DFT results

## TaNb2C3 in P4/nmm, no. 129, (100) surface plane, 7.9 Å thick film
PBEsol results
work function Φ: 3.91 eV

## LaZr2Ir2 in I4/mmm, no. 139, (100) surface plane, 6.8 Å thick film
r2SCAN results
work function Φ: 3.63 eV

## Y2Al3Si2 in C2/m, no. 12, (100) surface plane, 19.8 Å thick film
LDA results
work function Φ: 3.86 eV

## RuNi2Cu2 in R-3m, no. 166, (11-20) surface plane, 8.9 Å thick film
r2SCAN results
work function Φ: 4.46 eV

## Ir2In5 in C2/c, no. 15, (001) surface plane, 3.8 Å thick film
HSE06 results
work function Φ: 3.96 eV

## MgRuO4 in P2/c, no. 13, (001) surface plane, 10.1 Å thick film
PBEsol results
work function Φ: 5.70 eV

## RhPdAs in P-62m, no. 189, (10-10) surface plane, 22.3 Å thick film
mBEEF results
work function Φ: 4.69 eV

## Hf4GeC2Bi in P-6m2, no. 187, (11-20) surface plane, 5.0 Å thick film
PBEsol results
work function Φ: 3.73 eV

## V4ZnC2S in P-6m2, no. 187, (11-20) surface plane, 4.5 Å thick film
r2SCAN results
work function Φ: 4.52 eV

## RhAuCuZn in F-43m, no. 216, (110) surface plane, 10.6 Å thick film
HSE12s results
work function Φ: 4.61 eV

## CaZn3Ge2 in C2/m, no. 12, (100) surface plane, 7.2 Å thick film
r2SCAN results
remark: doubtful
work function Φ: 3.80 eV

## Zr2AuC in Cmcm, no. 63, (001) surface plane, 9.3 Å thick film
r2SCAN results
work function Φ: 3.77 eV

## Bi2Se2Te, I substituting for Se (I_Se) (6-fold site) in a sheet, sublattice concentration 1/14
PBEsol results
remark: doubtful
work function Φ: 4.05 eV

## Pd8InAl2 in C2/m, no. 12, (100) surface plane, 6.4 Å thick film
HSE12 results
work function Φ: 4.61 eV

## NbAsSe5 in P2_1/m, no. 11, two-dimensional structure, number of layers: 1
rVV10 results
work function Φ: 4.94 eV

## PdNiSn4 in P2_1/c, no. 14, (010) surface plane, 3.5 Å thick film
HSE06 results
work function Φ: 4.25 eV

## Mg6Ir2Ag in P-3m1, (11-20) surface, 9.1 Å film
HISS results
work function Φ: 3.95 eV

## MnFe3Ni in R3m, no. 160, (11-20) surface plane, 7.3 Å thick film
r2SCAN results
remark: doubtful
work function Φ: 3.97 eV

## TaPt4 in I4/m, no. 87, (101) surface plane, 13.3 Å thick film
HSE06 results
work function Φ: 4.98 eV

## Pd5Zn4Al in P4/mmm, no. 123, (110) surface plane, 6.6 Å thick film
HSE06 results
work function Φ: 4.67 eV

## VRuCoGa in F-43m, (110) surface, 4.1 Å film
LDA results
work function Φ: 4.90 eV

## MnN in I4/m, (110) surface, 15.8 Å film
LDA results
work function Φ: 5.65 eV

## Ti3Mo5 in C2/m, no. 12, (010) surface plane, 6.7 Å thick film
r2SCAN results
work function Φ: 4.70 eV

## TaWMo2 in Imm2, (010) surface, 6.7 Å film
r2SCAN+SOC results
work function Φ: 4.76 eV

## Pd3Te2 in R32, no. 155, (0001) surface plane, 5.3 Å thick film
r2SCAN results
work function Φ: 4.59 eV

## CaPt3Si in I4mm, (100) surface, 8.0 Å film
PBEsol results
work function Φ: 4.15 eV

## PbTe3 in P4/nmm, (100) surface, 8.9 Å film
r2SCAN+rVV10 results
work function Φ: 4.57 eV

## HfPt2Au in P4/mmm, no. 123, (110) surface plane, 12.2 Å thick film
HSE12 results
work function Φ: 4.85 eV

## Ti2Rh6B in Fm-3m, (111) surface, 4.5 Å film
BLYP results
work function Φ: 4.48 eV

## CaMgGa2Al, (100) film, about 11 Å thick, with Sn for the outermost Al
r2SCAN results
work function Φ: 4.01 eV

## AlB7N4P4 in Cm, no. 8, two-dimensional structure, thickness of 2 layers
rVV10 results
remark: doubtful: the k-mesh, or the interpolation on it, may be too coarse
work function Φ: 5.26 eV

## ScSeS in P2_1, no. 4, (100) surface plane, 11.0 Å thick film
PBEsol results
remark: doubtful: the cell's symmetry or starting geometry may have kept it from a lower structure
work function Φ: 4.38 eV